formula	space group	system	functional	remark	result
amorphous gallium zinc oxide with an atomic Ga:Zn ratio of 2:1	-	Zn atom (bonded to 4 O; 3.61 Å from the defect) at an O vacancy holding one H (charge +1; as H on metal; the missing O was bonded to 3 Ga; nearest metals Ga at 1.9 Å, Ga at 2.4 Å, Ga at 2.6 Å, Ga at 3.0 Å and Zn at 3.3 Å)	r2SCAN meta-GGA	not checked against measurements; a learned potential made the glass; includes a lasting rearrangement of the glass; without the cell's charged background, about 0.2 eV higher per unit of positive charge; with the core hole its sign may differ	initial-state Zn 1s binding energy relative to the average for zinc in the defect-free film -0.13 eV; Zn 1s binding energy shift in the initial-state approximation, relative to the same atom without the defect 0.08 eV
aqueous deprotonation reaction [GaF2(H2O)4]⁺ → [GaF2(OH)(H2O)3] + H⁺	-	-	r²SCAN-D4/SMD//B3LYP-D4 with 12 explicit outer waters	the same calculation in ωB97M-V/SMD missed its lab check; the method's mean absolute error on like measurements is 2.6 log units	acid ionization constant (pK_a) at 25 °C 4.3
isolated neutral B–Cs atom pair	-	lowest-lying electronic state obtained	scalar-relativistic r²SCAN	the basis may hold a barely bound electron too tightly	energy of the second-lowest electron configuration found relative to the lowest at r = 0.15 Å 0.07 eV; energy of the second-lowest electron configuration found relative to the lowest at r = 0.45 Å 0.02 eV
ruthenium aluminide	#221	shear plane (110), shear direction [1-10], remaining stresses zero	DFT (PBEsol)	the same calculation in r2SCAN missed its lab check	τ_ideal (true shear stress, first peak) 17.8 GPa
amorphous Al2O3 with 7.2 OH/nm²	-	reaction [C4H9O3P]H* + HfCl4 → [C4H9O3P]HfCl3* + HCl at a full inhibitor layer of butylphosphonic acid (bound by BuPO3H2 + OH* → PC4H10O3* + H2O; 5.4 per nm²), 1.11 nm² supercell	optB88-vdW//r²SCAN+rVV10	not checked against measurements; from a constrained structure, not a true saddle; one patch of a glass that a learned potential made; the reference layer relaxed to a lower form; the slab has a lower form; the top may be a constrained point on the way into the layer	ΔETS (vs. separated reactants) 0.17 eV
reaction AlH(Cp)* → AlH* + (Cp)* on Al/Ir-terminated IrAl(110)	-	-	optB88-vdW//rev-vdW-DF2	the same calculation in rev-vdW-DF2 missed its lab check; only an estimate, as no saddle converged	forward activation barrier from the adsorbed reactant 0.67 eV
GaAs	F-43m	perfect 60° dislocation, Burgers vector 1/2⟨110⟩, line along ⟨110⟩, glide plane (111), core structure: glide set, with a 5/7 ring and a single period, dipole array with cores 20 Å apart	r2SCAN meta-GGA	not checked against measurements	d_min(Ga-As) at the Ga core 2.38 Å; largest Ga–As bond distance at the Ga core 2.65 Å; Ga–Ga bond distance in the Ga core 2.42 Å
ScRu2	P63/mmc	(0001) top surface, current in that plane and perpendicular to [11-20], single crystal with fully diffuse surfaces	r²SCAN + a Boltzmann size-effect model	not checked against measurements; its bulk resistivity comes from a calculation that missed its lab check	ρ_film (5 nm, 295 K) 85.4 micro-ohm cm; ρ_film (10 nm, 295 K) 79.5 micro-ohm cm; ρ_film (20 nm, 295 K) 76.8 micro-ohm cm
polar dissociation of an isolated Zn(GeH3)Cl molecule to Zn(GeH3)⁺ and Cl⁻ by electron impact	-	-	B2GP-PLYP-D3(BJ)//ωB97X-D3(BJ)	not checked against measurements	thermochemical threshold at 0 K 7.76 eV
F on O's site in amorphous Ga-Zn oxide (Ga:Zn = 5:1)	-	at an O site originally bonded to Ga at 1.87 Å, Ga at 1.93 Å, Ga at 1.95 Å	HSE06 (relaxed in HSE06)	a learned potential made the glass; not checked against measurements; one site in one model; includes a lasting rearrangement of the glass	(-/+) defect level below the bottom of the conduction band -0.07 eV
a shorted capacitor of polar (Pca21) Hf0.5Zr0.5O2 (001) between Si-ended CoSi2(001) electrodes	-	8 cation planes thick, ordered alloy, fluorite-type CoSi2 strained to fit the film, abrupt single-domain model, polarization counted from cubic fluorite, with 1 O removed for each outermost cation at its top interface, polarized toward the top interface	r²SCAN+rVV10	not checked against measurements; the electrode is strained by up to 5.1%	electric field in the film perpendicular to the interfaces (positive in the polarisation direction) -5.2 MV/cm
unpassivated Si(100) with a p(2×2) asymmetric-dimer structure compared to a-Al2O3 with 7.2 OH sites per square nanometer	-	initial uptake of SiHCl3 with no inhibitor, at 10 Pa precursor	transition-state theory on r²SCAN+rVV10 (no better than guessing on published processes)	this method missed its lab check on sticking probabilities; first steps on ideal surfaces, not a film's selectivity; one patch of a glass that a learned potential made; the slab has a lower form; this approach missed its lab check on selectivity	number of orders of magnitude by which the uptake rate on bare Si exceeds that on Al2O3 at 400 °C -2.8; number of orders of magnitude by which the uptake rate on bare Si exceeds that on Al2O3 at 500 °C -2.8; number of orders of magnitude by which the uptake rate on bare Si exceeds that on Al2O3 at 600 °C -2.9